First-principles data

Crystal  Symmetry  System  Method  Ionization energy [eV]
GdO9Ta3  P2_1/m  (10-1)-oriented surface, Gd termination above 2 O, from the bulk band edges  DFT (r2SCAN)  6.3
Hf3O12SnSr4  P-1  (100)-oriented surface, 2 O termination above O and Sr2HfSn, from the bulk band edges  DFT (r2SCAN)  6.5